Computed values

1. fluorinated m-HfO<sub>2</sub>(-111) at a coverage of 18.3 F atoms nm⁻², surface Hf atom (bonded to 4 O and 4 F; 2.4 Å below the adsorbate-free surface's top heavy atom) beside reacted AlMe3 (split into CH3Al (on F) and C2H6 (with no bond to the surface)), adsorbate coverage of 0.76 per nm²: PBEsol ΔSCF on r2SCAN+rVV10 geometries (remark: its lab check passed, but had no case like this; the surface is metastable, as it has a lower form; its calibration, in a metal, may not carry over; other products may be lower; less sure, as electrons probably drifted into a level that the hole pulls down; less sure for a transition metal in a compound) binding energy E<sub>b</sub> of the hafnium 4f7/2 level with respect to the vacuum level of the surface without adsorbates (calibrated to one measured line) 22.66 eV